First-principles data

With LAK on r²SCAN geometries, we obtain for a Zn atom (bonded to 4 O; 3.39 Å from the defect) at interstitial H (charge -1; as H on metal; nearest metals Zn at 1.6 Å, Zn at 1.7 Å, Ga at 3.3 Å, Zn at 3.4 Å and Zn at 3.5 Å) in amorphous GaZnO_x (Ga/Zn = 1/5) (remark: such values missed their lab check; a learned potential made the glass; usually not the lowest form at this charge; includes a lasting rearrangement of the glass) a quadrupole coupling C_Q of ⁶⁷Zn of 18.2 MHz. Calculations on a Zn atom (bonded to 4 O; 3.99 Å from the defect) at an O vacancy (charge 0; the missing O was bonded to 2 Ga and 1 Zn; nearest metals Ga at 1.5 Å, Ga at 1.7 Å, Zn at 2.5 Å, Ga at 3.5 Å and Ga at 3.8 Å) in amorphous GaZnO_x (Ga/Zn = 1/1) with LAK on r²SCAN geometries (remark: such values missed their lab check; a learned potential made the glass) yield a quadrupole coupling C_Q of ⁶⁷Zn of 17.6 MHz. With HSE06 on r²SCAN geometries, we obtain for a Zn atom (bonded to 4 O; 3.28 Å from the defect) at an O vacancy holding one H (charge +1; as H on metal; the missing O was bonded to 1 Ga and 2 Zn; nearest metals Ga at 1.7 Å, Zn at 1.9 Å, Zn at 3.3 Å, Zn at 3.3 Å and Ga at 3.3 Å) in amorphous GaZnO_x (Ga/Zn = 1/2) (remark: such values missed their lab check; a learned potential made the glass) a quadrupole coupling C_Q of ⁶⁷Zn of 18.0 MHz. Calculations on a Zn atom (bonded to 4 O; 2.72 Å from the defect) at an O vacancy with one H 3.7 Å away (charge -1; as H on metal; the missing O was bonded to 1 In, 1 Ga and 2 Zn; the metals nearest to the vacant site are Ga at 1.2 Å, Ga at 1.7 Å, Ga at 2.8 Å, Zn at 3.0 Å and In at 3.3 Å) in InGaZnO$_4$ quenched into the amorphous state at 3 K ps⁻¹ with LAK on r²SCAN geometries (remark: such values missed their lab check; a learned potential made the glass; it may ionize in a larger cell; metals trap two of the electrons, and in HSE06 such forms are almost never as stable as charge +1; the sign means little, as η is near 1) yield a quadrupole coupling C_Q of ⁶⁷Zn of 19.8 MHz.